Simulation summary

At the r2SCAN level, Ta3Bi4 (space group I4/mmm, tetragonal) shows a density of states within about 0.2 eV of the Fermi energy of 0.842 states/eV per atom.
According to HSE06, LaSb2O4Cl (space group P4/mmm, tetragonal) has an electron effective mass m* of 0.30 m_e.
According to MACE-MPA-0 (machine-learned potential), Mn2InAl (space group P4/mmm) has a volume per atom of 15.3 Å³/atom.
According to r²SCAN+rVV10, SrAg3Al2 (space group P6/mmm, hexagonal) has a density of states within about 0.2 eV of the Fermi energy of 0.449 states/eV per atom.